formula & symmetry & functional & effective hole mass m$_h$* along the direction of largest mass [m0] & vertical energy spacing from the valence band edge to the next band below [eV] & smallest vertical gap to the next band up among states near the conduction band edge [eV] & minimum energy spacing between the highest and second-highest valence bands near the band edge [eV] & energy separation between the CBM and the opposite-spin conduction band edge [eV] & energy separation between the VBM and the opposite-spin valence band edge [eV] \\
\hline
Sr3PbS4 & I4/mmm & r²SCAN & 21.38 & 1.17 & 0.08 & 1.07 & 0.00 & 0.00 \\